Calculations on the reaction Si2H6(g) + Cl* → SiH3* + SiH3Cl(g) (exchange with a surface group; the two bonds swap partners) at a surface Ge atom next to Ge on Si(001)-2x1:Cl (2.36 nm² surface cell) with r2SCAN+rVV10 yield a r(Si-Ge), bond formed, in the product geometry of 2.39 Å.